Simulation summary

1. BaSrPtO<sub>3</sub> in C2/m, monoclinic: LDA (remark: doubtful: it includes the strain energy of another functional's geometry) formation energy from the elements -2.4 eV atom⁻¹